Computed values

| Compound | Space group | Case | Functional | Remark | Result | lab value |
|---|---|---|---|---|---|---|
| HfSSe | P2/m, No. 10 | 2D slab, number of layers: 2 | PET-OMAD-S+D3(BJ) (machine-learned potential) | - | cleavage energy 0.72 J/m^2 | - |
| Ge | P-3m1, No. 164 | neutral germanium self-interstitial, +1.5% biaxial (0001) strain, 36-atom supercell, elemental reference states | SevenNet-0 (machine-learned potential) | - | defect formation energy 1.22 eV | - |
| Ag4SeTe | Pc, No. 7 | - | PET-MAD-S 1.6 (machine-learned potential) | doubtful | bulk modulus B 60 GPa | - |
| Ga3In2PAs4 (100) | I-4m2, No. 119 | 4.1 Å thin film | DFT (PBEsol) | - | surface energy σ 0.53 J/m^2 | - |
| CoRh (11-20) | P-6m2, No. 187 | 6.5 Å thin film | DFT (PBEsol) | - | surface energy σ 2.74 J/m^2 | - |
| Mg3P2 | P-3m1 | neutral O interstitial, 30-atom cell, Mg-rich | DFT (PBEsol) | - | defect formation energy -2.54 eV | - |
| In2ScN3 (100) | Cmc21, No. 36 | 5.3 Å thin film | DFT (r2SCAN) | - | electron affinity χ 4.20 eV | - |
| LaNi2As2 | P4/nmm | (100) surface, 8.5 Å film | DFT (PBE) | - | surface energy σ 0.94 J/m^2 | - |
| GaIn3SbP3 | R3m, No. 160 | - | PET-OMat-S (machine-learned potential) | - | isotropic aggregate VP 4.395 km s⁻¹; S-wave velocity of the polycrystalline material 2.464 km s⁻¹; elastic Debye temperature θD 271.2 K | - |
| Se | C2, No. 5 | - | HSE06@PBE | - | theoretical band gap Eg 1.01 eV | Se (hexagonal, P3121): band gap = 1.74 eV (300 K, direct) |
| In2NP | R3m | neutral P-on-In antisite (next to 1 N), 28-atom cell, from the pure elements | DFT-LDA | doubtful: it includes the strain energy of another functional's geometry | defect formation energy -0.21 eV | - |
| VTaMgO6 | Amm2, No. 38 | - | DFT (PBEsol) | - | density 4.152 g/cm³; average nearest-neighbor distance ⟨dNN⟩ 1.796 angstrom; length of lattice vector a 5.410 angstrom; lattice parameter b 5.503 angstrom; c-axis lattice parameter 9.464 angstrom; mean V NN distance 1.639 angstrom | - |
| PdPtSi | I-4m2, No. 119 | neutral platinum vacancy defect, relative to the pure elements, supercell of 24 atoms | DFT (r2SCAN) | - | defect formation energy 2.16 eV | - |
| CoFeB2 | Amm2, No. 38 | - | MACE-MPA-0 (machine-learned potential) | - | E_form -0.35 eV/atom | - |
| GaCaGeH | P3m1, No. 156 | silicon dopant on a gallium site, 1 out of 9 | DFT (PBE) | - | length of lattice vector a 4.167 angstrom; c-axis lattice parameter 4.790 angstrom; average nearest-neighbor distance at the doped site 1.622 angstrom; ΔV/V (per-atom volumes) -0.321 % | - |
| Co | Fm-3m | (001) surface, 10.4 Å film | DFT (PBEsol) | - | work function Φ 4.78 eV | Co (fcc, Fm-3m): work function = 5 eV |
| Sn4Au4Sc3Lu | P-43m, No. 215 | - | r²SCAN+rVV10 | - | bulk modulus B 103 GPa | - |
| Zn | Fm-3m | (001) surface, 7.7 Å film | PET-OMat-S (machine-learned potential) | - | surface energy σ 0.80 J/m^2 | Zn (phase not stated): mean surface energy = 0.83 J/m² (at the melting point) |
| ThSi2-type BaGe2 (110) | - | 8.3 Å thin film | BLYP | - | DOS near EF (about ±0.2 eV) 0.396 states/eV per atom | - |
| zinc-blende CdO (110) | - | 10.9 Å thin film | PBE+D3(BJ) | - | electron affinity χ 5.20 eV | - |
| Co2InNa3O6 | C2/m, No. 12 | - | DFT-LDA | - | E_form -1.62 eV/atom | - |
| GaIn2Se3 | Cm, No. 8 | - | PET-OMat-S+D3(BJ) (machine-learned potential) | - | volume per atom 27.6 A^3/atom | - |
| AlGa3N4 | Cm | (010) surface, 6.3 Å film | DFT-LDA | - | electron affinity χ 4.00 eV | - |
| NbTa5N6 (10-10) | P-62m, No. 189 | 9.0 Å thin film | DFT (PBEsol) | - | DOS near EF (about ±0.2 eV) 0.459 states/eV per atom | - |
| Ir4ScSm | F-43m, No. 216 | - | revPBE | - | maximum local spin moment 5.792 Bohr magnetons | - |
| SnO | Pmn21, No. 31 | 2D slab, 1-layer | HSE06@PBE | - | electron affinity χ 2.69 eV | SnO (P4/nmm): electron affinity = 3.8 eV (printed film about 4 nm thick, UPS) |
| CuBaF4 (010) | Cmc21, No. 36 | 7.1 Å thin film | RPBE | - | theoretical band gap Eg 0.00 eV | - |
| Ga2PSb | P3m1 | (11-20) surface, 6.2 Å film | DFT (PBE) | - | average nearest-neighbor distance ⟨dNN⟩ 2.440 angstrom; height difference between the highest and lowest nuclei in the film 4.916 angstrom; shortest interatomic distance 2.335 angstrom | - |
| VO2 | I41/amd | - | DFT (PBEsol) | - | total magnetic moment per atom 0.33 Bohr magnetons per atom | - |
| Ga2Sc3N5 (100) | C2/m, No. 12 | 9.0 Å thin film | DFT (r2SCAN) | - | electron affinity χ 3.26 eV | - |
| NbTi | I41/amd, No. 141 | - | DFT (PBEsol) | - | DOS near EF (about ±0.2 eV) 1.677 states/eV per atom | - |
| tetragonal NbLaO4 (001) | - | 11.5 Å thin film | WC | - | electron affinity χ 3.03 eV | - |